[r2SCAN on HSE06 geometries] HfSiO4 (hafnium orthosilicate) (I41/amd), substitutional vanadium impurity at the Hf site, charge -1, spin 1, about Cs symmetry, nucleus: Hf with 8 O at 2.10 to 2.29 Å, 3.52 Å from the atom with the most spin (remark: hardly checked against measurements for such a metal; the isotropic part lacks core polarization): ¹⁷⁷Hf isotropic hyperfine parameter a_iso = 3.10 MHz, ¹⁷⁷Hf anisotropic hyperfine parameter b (A∥ = a + 2b) = 0.20 MHz
[DD-PBE0 on HSE06 geometries] m-hafnium dioxide, substitutional Sc impurity at the Hf site adjacent to a substitutional Mg impurity at the Hf site (ScHf–MgHf), charge 0, spin 1/2, about C1 symmetry, nucleus: Hf with 7 O at 2.03 to 2.30 Å, 2.3 Å from the atom with the most spin (remark: the isotropic part lacks core polarization): ¹⁷⁷Hf isotropic hyperfine parameter a_iso = -5.54 MHz, ¹⁷⁷Hf anisotropic hyperfine parameter b (A∥ = a + 2b) = 0.68 MHz
[DD-PBE0 on HSE06 geometries] HfZrO4 (Pc), Sr on Hf's site next to a vacancy of O, polar orthorhombic phase, Hf and Zr in alternate (001) planes, charge +1, spin 1/2, on the O site with 2 Hf and 1 Zr at a mean 2.11 Å, about C1 symmetry, nucleus: Hf with 7 O at 2.09 to 2.23 Å, 3.81 Å from the atom with the most spin (remark: this charge is never the stable one; the isotropic part lacks core polarization): ¹⁷⁷Hf isotropic hyperfine parameter a_iso = -10.6 MHz, ¹⁷⁷Hf anisotropic hyperfine parameter b (A∥ = a + 2b) = 1.16 MHz